DFT results

| Crystal | Space group | System | Functional | Remark | Result |
|---|---|---|---|---|---|
| A-site-ordered perovskite CaCu3Mn4O12 | - | Re_Mn center, 1 in 8 | r²SCAN | doubtful | largest spin moment on one atom 2.854 μB |
| monoclinic Rh3Co7 | #8 | Ag_Rh center (next to 10 Co and 2 Rh), 1 in 9 | r²SCAN | - | density of states within about 0.4 eV of the Fermi level 0.824 states/eV per atom; spin polarisation near the Fermi level -59.04 %; net spin moment of the cell 45.28 μB; largest spin moment on one atom 2.051 μB |
| Ta6WC7 | C2/m | (100) surface, 9.8 Å film | r²SCAN+SOC | - | work function 3.77 eV |
| Ba6MoW3O18 | R3 | - | GAM | doubtful: it includes the strain energy of another functional's geometry | energy of mixing from Ba3W2O9 and Ba3Mo2O9 in the R-3c structure -0.794 meV/atom |